DFT results

With PBEsol+DMFT, we obtain for HfTi2PtAu2Al3 (Amm2) a calculated bandgap energy of 0.00 eV.
With PBEsol, we obtain for RuW2N3 (Cm) (on the lattice of TiW2N3) a calculated bandgap energy of 0.00 eV.
With HSE06, we obtain for Hf4RhCu (P4/mmm) a calculated bandgap energy of 0.00 eV.
Calculations on W3MoS2Se6 (P3m1) (+1.5% biaxial strain in the (0001) plane) with HISS yield a calculated bandgap energy of 0.61 eV.
With HSE06, we obtain for Nb2MoO8 (Cmm2) a calculated bandgap energy of 2.52 eV.
Calculations on AgP2 (P21/c) (+2% biaxial strain in the (100) plane, other dimensions held) with DSH yield a calculated bandgap energy of 1.25 eV.
With HSE06, we obtain for ScZr2HgN (P4/mmm) a calculated bandgap energy of 0.00 eV.
With HSE06, we obtain for Ba2CdH6 (Fm-3m) a calculated bandgap energy of 2.52 eV.
With HSE12, we obtain for Al4N2PSb (Pm) a calculated bandgap energy of 0.00 eV.
Calculations on MgTi2O5 (Pmmn) with r²SCAN yield a calculated bandgap energy of 3.56 eV. In experiments on MgTi2O5 (Cmcm), the band gap is 3.6 eV (298 K).
With HSE06, we obtain for MgRuCoSi (F-43m) a calculated bandgap energy of 0.00 eV.
Calculations on Mg2V2O7 (C2/m) (-0.5% biaxial strain in the (100) plane) with revM11 yield a calculated bandgap energy of 9.67 eV.